DFT results

Task: estimate the MACE-MPA-0 (machine-learned potential) result for TiZr3Co4 (Pmmm).
Answer: shear modulus (Hill average) 32.15 GPa, Young's modulus (Hill average) 89.38 GPa, Poisson's ratio (Hill average) 0.390, longitudinal speed of sound in a polycrystal 4.895 km/s, transverse speed of sound in a polycrystal 2.076 km/s and elastic Debye temperature 280.2 K